Computed values

With DFT-r2SCAN, we obtain for orthorhombic AlPt₂Y₂ (Immm, No. 71) a wavelength (dip in reflectance) of 400 nm and a reflectance (dip in reflectance) of 30 %. Calculations on Ca4Pt3Ge (Pmm2) with DFT-r2SCAN yield a wavelength (dip in reflectance) of 690 nm and a reflectance (dip in reflectance) of 42 %.